First-principles data

Calculations on tetragonal AgZn2GaS4 [I-42m] with DFT-r2SCAN yield a mean electron effective mass of 0.20 m_e.

Calculations on rhombohedral RbBa2IO6 [R-3] with DFT-r2SCAN yield a field gradient Vzz (O) of 13.4 ×10²¹ V/m², a field gradient's asymmetry (O) of 0.13, a quadrupole coupling size (O) of 8.29 MHz and a highest NQR line (O) of 2.48 MHz.

With r²SCAN+rVV10, we obtain for tetragonal LaSb [P4/mmm] a resistivity times mean free path along worst axis of 55.8 ×10⁻¹⁶ Ω m².

With DFT-r2SCAN, we obtain for Mo2RhIr5 [Amm2] a permittivity at 633 nm (ε1) of 12 and a permittivity at 633 nm (ε2) of 43.

Calculations on orthorhombic LaCuMg2S4 [Cmcm] with DFT-HSE06 yield a calculated least direct gap of 2.47 eV and a calculated band gap with spin-orbit coupling of 2.03 eV.

With DFT-r2SCAN, we obtain for cubic La20Co8C12Te7 [Fm-3m] an energy above hull of 0.0 meV/atom, a cohesive energy of 5.56 eV/atom, a density of 6.53 g/cm³ and a formation energy with spin-orbit coupling of -0.799 eV/atom.

With DFT-r2SCAN, we obtain for orthorhombic LaAu [Cmcm] a states at the Fermi level of 0.63 per eV per atom.

Calculations on MgPd2Al3 [P6/mmm] with DFT-r2SCAN yield an interband ε2 (3 eV) of 8.6 and an interband ε2 (5 eV) of 5.2.